First-principles data

wurtzite GaN [P63mc], Cd on Ga's site next to S on N's site, charge +1, spin 1/2, about C1 symmetry, nucleus: N with 3 Ga at 1.90 to 1.92 Å and 1 Cd at 2.10 Å, 3.63 Å from the atom with the most spin | r2SCAN on HSE06 geometries | quadrupole coupling eQVzz/h of ¹⁴N -0.94 MHz | net spin on the atom (in its Voronoi cell) 0.078 electrons
w-aluminum nitride, v_Al-Sc_Al, charge -1, spin 1, about Cs symmetry, nucleus: N with 2 Al at 1.79 Å and 1 Sc at 1.96 Å, 3.29 Å from the atom with the most spin | r2SCAN on HSE06 geometries | quadrupole coupling eQVzz/h of ¹⁴N -1.59 MHz | net spin on the atom (in its Voronoi cell) 0.167 electrons